Simulation summary

YScAlIn3Te6 (C2), C2 order with 40% unlike pairs; PBEsol; theoretical band gap: 0.0 eV
Ni9AlSn2 (I4/mmm), I4/mmm order with 67% unlike pairs; r2SCAN; density of states within about 0.4 eV of the Fermi level: 0.681 states/eV per atom; spin polarisation near the Fermi level: -29.43 %; largest spin moment on one atom: 0.231 μB
α-lithium nitride, -2% biaxial strain in the (0001) plane; AM05; lowest optical phonon at the zone centre (negative if imaginary): -117.9 cm⁻¹
AuAlGeSe4 (I-4); mBEEF; formation energy: -0.4 eV/atom
RaO (P63mc); LDA+SOC; theoretical smallest direct gap: 1.360 eV
Ti3Ga3Al2 (Pmmm); HSEsol; bulk modulus: 126 GPa
Mg2Si3 (Pnnm); PET-OMAD-S (machine-learned potential) (remark: without LO-TO splitting); highest zone-center phonon frequency: 410 cm-1
CdAlBr5 (Immm); HSE06; formation energy: -0.9 eV/atom
Mn5Pt4Au (P4/mmm); r2SCAN+rVV10 (remark: not the ground state); density of states within about 0.2 eV of the Fermi level: 0.299 states/eV per atom; largest spin moment on one atom: 4.185 μB
Be3Cd3SeTe5 (P3m1); SCAN+rVV10; theoretical smallest direct gap: 1.018 eV
K6GaBAs4 (C2); r2SCAN; hole mass (harmonic mean over directions): 1.264 m_e
SnPbSSe (P2/m); MS-B86bl; volume: 27 Å³/atom
SrAg3Al2 (P6/mmm), +1.5% uniaxial strain along [0001]; AM05; density of states within about 0.2 eV of the Fermi level: 0.463 states/eV per atom; energy relative to the unstrained cell: 1.624 meV/atom; uniaxial stress, positive in tension: 1.555 GPa
Ba2FePbS6 (P4/mmm); HSEsol; net magnetic moment: 0.4 μB/atom
LiMgPtAs (F-43m); PBEsol; lowest optical phonon at the zone centre (negative if imaginary): 58.04 cm⁻¹
VCo4Ga3 (Cmmm), Cmmm order with 42% unlike pairs; r2SCAN; formation energy: -0.2 eV/atom